PBEsol on HSE06 geometries run on hexagonal GaN, complex formed by a substitutional aluminum impurity at the gallium site and a substitutional iron impurity at the gallium site, charge 0, spin 5/2, about C1 symmetry, nucleus: N with 3 Ga at 1.95 Å and 1 Fe at 1.97 Å, 1.97 Å from the atom with the most spin finished: isotropic hyperfine parameter A_iso of ¹⁴N = 4.57 MHz, nitrogen-14 anisotropic hyperfine parameter (A∥ − a)/2 = 0.94 MHz, ¹⁴N nuclear quadrupole coupling constant = -0.72 MHz, Voronoi spin population of the atom = 0.203 electrons
r²SCAN run on α-Al2O3 (R-3c), C on O's site next to a vacancy of O, charge -1, C1 symmetry, local vibrational mode: the 2nd highest of 2 (remark: its lab check passed, but had no case like this; may lie within the host's longitudinal optical band) finished: harm. freq. = 913 1/cm, harmonic frequency with ¹³C substituted for ¹²C at the defect C atom = 890 1/cm
PBEsol ΔSCF on r2SCAN+rVV10 geometries run on bare In0.5Ga0.5As(110), As atom (bonded to 3 H, and to Ga of the surface) of intact adsorbed AsH3, coverage 0.69 per nm² (remark: its lab check passed, but had no case like this; the alloy is an ordered stand-in; its calibration, in a metal, may not carry over) finished: As 3d5/2 core ionization energy (relative to the vacuum level of the surface with no adsorbate, calibrated using one experimental peak) = 47.82 eV
HSE06 run on regular Si–O bond near the interface between amorphous SiO₂ and amorphous Y₂O₃ on top of it, 0.7 Å into the amorphous SiO2 from interface 1, total charge 0, reaction: Si-O + H2 → Si-H + H-O (remark: one path at one site in one model; may include a change elsewhere in the stack; not checked against measurements) finished: formation energy of the initial state from the neutral site and gas-phase H₂ = 0.43 eV, saddle-point energy relative to the neutral site and H₂ at infinite separation = 1.78 eV, final-state energy on the reaction path, measured from the unreacted neutral site and isolated H₂ = 0.27 eV
r²SCAN run on a-InGaZnO₄ obtained at a quenching rate of 270 K ps⁻¹, Ga atom (bonded to 5 O; to 4 O without the defect; 3.98 Å from the defect) at an O vacancy with one H 3.5 Å away (charge -1; as H on metal; the missing O was bonded to 1 In and 3 Zn; the metals nearest to the vacant site are In at 1.6 Å, In at 1.8 Å, Zn at 2.0 Å, Zn at 3.6 Å and In at 3.9 Å) (remark: such values missed their lab check; a learned potential made the glass; metals trap two of the electrons, and in HSE06 such forms are almost never as stable as charge +1; includes a lasting rearrangement of the glass; the sign means little, as η is near 1) finished: ⁷¹Ga quadrupolar coupling constant C_Q = 19.5 MHz, η (EFG) = 0.90
r²SCAN run on C (Fd-3m), Ge on C's site at the 90° Shockley partial, Burgers vector 1/6⟨112⟩, line along ⟨110⟩, glide plane (111), core structure: glide set, with the double-period reconstruction, one defect per 10.1 Å of line (remark: this method missed its lab check in Si) finished: binding energy to the dislocation (positive = attractive) at a Fermi level 0.01 eV above the VBM = 3.18 eV, binding energy to the dislocation (positive = attractive) at a Fermi level 3.88 eV above the VBM = 3.50 eV
DD-PBE0 on HSE06 geometries run on wurtzite AlN (P6₃mc), complex formed by a substitutional gallium impurity at the aluminum site and a substitutional titanium impurity at the aluminum site, charge 0, spin 1/2, about C1 symmetry, nucleus: Ti with 4 N at 1.96 to 2.05 Å, part of the defect and with the most spin (remark: transition-metal guests' couplings missed their lab check; much of the isotropic part may be the PAW potential's error; the orbital term is left out, and may be large) finished: ⁴⁷Ti isotropic hyperfine coupling constant = 35.8 MHz
PBEsol run on monoclinic (P21/c) ZrO2 with Zn on 3.12% of the cation sites and W on 3.12% of the cation sites, stress-free, one quasi-random Zr30ZnWO64 cell (remark: not checked against measurements) finished: energy relative to the polar orthorhombic Pca2_1 phase = -48.9 meV per formula unit
transition-state theory on r2SCAN+rVV10 with PBEsol's prefactor run on one Cu adatom at the triangular-microfaceted B step of the Ti(0001) surface (remark: this method missed its lab check on barriers) finished: hopping rate per path along the step edge, at its foot, at 25 °C = 7.2e+06 s⁻¹, hopping rate per path along the step edge, at its foot, at 100 °C = 8.7e+07 s⁻¹, hopping rate per path along the step edge, at its foot, at 250 °C = 1.5e+09 s⁻¹, hopping rate per path along the step edge, at its foot, at 400 °C = 7.2e+09 s⁻¹
HSE06 on r2SCAN geometries run on amorphous In-Ga-Zn oxide (In:Ga:Zn = 2:3:1), O atom (bonded to 1 In and 2 Ga; 2.59 Å from the defect) at interstitial H (charge -1; as H on metal; nearest metals In at 1.7 Å, In at 3.0 Å, Ga at 3.1 Å, Ga at 3.3 Å and Ga at 3.6 Å) (remark: such values missed their lab check; a learned potential made the glass; usually not the lowest form at this charge) finished: ¹⁷O QCC (C_Q) = 5.98 MHz
PBEsol on rescaled r2SCAN geometries run on RuO2 (P42/mnm), Cl trapped at a vacancy of Ru, Cl next to 1 O, including the vacancy's formation, Cl taken from Cl2 gas, removed Ru referred to the pure element (remark: not checked against measurements; run without spin, though r2SCAN would give the crystal moments) finished: energy of solution ΔE_sol (ZPE not included) = 4.81 eV, energy of dissolution (r2SCAN ZPVE included) = 4.85 eV
r²SCAN run on single interstitial W atom in a-SiO₂, charge state 0, averaged over the lowest-energy site in each cell (remark: a learned potential made the glass) finished: QTAIM charge of W = 1.25 e, net magnetic moment (spin) = 1.5 μB